Simulation summary

aqueous Si–Si hydrolysis of the silicon model cluster SiH(SiH3)2–SiH3, in pure water, 6 extra waters treated explicitly, associative pathway other than the most favorable one found; PBE0-D3(BJ)/SMD//B3LYP-D4 (remark: this method missed its lab check); overall free-energy barrier ΔG‡ (25 °C, largest climb from the reactants or any earlier minimum): 132.5 kJ/mol